monoclinic Ba4GeAt4 (C2/m, #12); r2SCAN+rVV10; nearest neighbours (Ba–Ge): 3.21 Å; nearest neighbours (Ba–At): 3.59 Å
Ca2Pd2Au3 (C2/m); r²SCAN; nearest neighbours (Pd–Au): 2.71 Å; nearest neighbours (Ca–Pd): 2.85 Å
devitrite (Ca3Na2Si6O16); r²SCAN; nearest neighbours (Si–O): 1.58 Å; nearest neighbours (Na–O): 2.24 Å; nearest neighbours (Ca–O): 2.27 Å
tetragonal AlInCu (P4/nmm, #129); r²SCAN; nearest neighbours (Cu–Al): 2.51 Å; nearest neighbours (Cu–In): 2.71 Å
La2Pd2In3 (C2/m); r²SCAN; nearest neighbours (Pd–In): 2.76 Å; nearest neighbours (La–Pd): 3.05 Å
orthorhombic In4CoSr (Cmcm, #63); r²SCAN; nearest neighbours (Co–In): 2.60 Å; nearest neighbours (In–In): 2.94 Å; nearest neighbours (Sr–In): 3.38 Å
tetragonal Ru4TiZr5 (P4/mmm, #123); r²SCAN; nearest neighbours (Zr–Ru): 2.82 Å; nearest neighbours (Zr–Ti): 2.96 Å
LaRhAl (Pbcm); r²SCAN; nearest neighbours (Rh–Al): 2.59 Å; nearest neighbours (La–Rh): 3.02 Å
Ba2Mg3Ge4 (C2/m); r²SCAN; nearest neighbours (Ge–Ge): 2.54 Å; nearest neighbours (Mg–Ge): 2.74 Å; nearest neighbours (Ba–Ge): 3.42 Å
rhombohedral Ni9Sc2Y (R-3m, #166); r²SCAN; nearest neighbours (Ni–Ni): 2.39 Å; nearest neighbours (Sc–Ni): 2.76 Å; nearest neighbours (Y–Ni): 2.79 Å
monoclinic PuCa2LiO6 (P2_1/c, #14); r2SCAN+U; nearest neighbours (Pu–O): 1.98 Å; nearest neighbours (Li–O): 2.14 Å; nearest neighbours (Ca–O): 2.33 Å
monoclinic Ba3AsP (P2_1/c, #14); r2SCAN+rVV10; nearest neighbours (Ba–As): 3.14 Å; nearest neighbours (Ba–P): 3.27 Å
K2CaPaSe4 (P2/m); r2SCAN+rVV10; nearest neighbours (Pa–Se): 2.84 Å; nearest neighbours (Ca–Se): 2.97 Å; nearest neighbours (K–Se): 3.24 Å
rhombohedral SnZrMg2O6 (R3, #146); r²SCAN; nearest neighbours (Sn–O): 2.03 Å; nearest neighbours (Mg–O): 2.04 Å; nearest neighbours (Zr–O): 2.04 Å
monoclinic Bi3Pt2Sb (P2_1, #4); r2SCAN+rVV10; nearest neighbours (Pt–Sb): 2.68 Å; nearest neighbours (Pt–Bi): 2.76 Å
rhombohedral platinum ditelluride (R-3m, #166); r2SCAN+rVV10; nearest neighbours (Pt–Te): 2.69 Å
orthorhombic zirconium digermanide (Fddd, #70); r²SCAN; nearest neighbours (Ge–Ge): 2.72 Å; nearest neighbours (Zr–Ge): 2.76 Å
orthorhombic ThEuTe6 (Amm2, #38); r2SCAN+rVV10; nearest neighbours (Te–Te): 3.12 Å; nearest neighbours (Th–Te): 3.21 Å; nearest neighbours (Eu–Te): 3.28 Å
cubic Cr2Mo (Fd-3m, #227); r²SCAN; nearest neighbours (Cr–Cr): 2.39 Å; nearest neighbours (Mo–Cr): 2.81 Å
rhombohedral Pa2Se2S (R-3m, #166); r2SCAN+rVV10; nearest neighbours (Pa–S): 2.74 Å; nearest neighbours (Pa–Se): 2.83 Å
La6IrSe5 (C2/m); r2SCAN+rVV10; nearest neighbours (La–Ir): 2.90 Å; nearest neighbours (La–Se): 3.04 Å
hexagonal Tl3Pt2Gd3 (P-62m, #189); r²SCAN; nearest neighbours (Gd–Pt): 2.98 Å; nearest neighbours (Pt–Tl): 3.07 Å
YRu4B4 (P42/n); r²SCAN; nearest neighbours (B–B): 1.77 Å; nearest neighbours (Ru–B): 2.11 Å; nearest neighbours (Y–B): 2.94 Å
orthorhombic WPuB4 (Pbam, #55); r²SCAN; nearest neighbours (B–B): 1.77 Å; nearest neighbours (W–B): 2.36 Å; nearest neighbours (Pu–B): 2.70 Å